First-principles data

ordered As0.5P1.5Bi (Cm) by HSE06+D3(BJ) (remark: doubtful: the cell and its end members may not have kept one structure) -> energy of mixing from AsP5 and AsBi5 in the Cm structure 94.63 meV/atom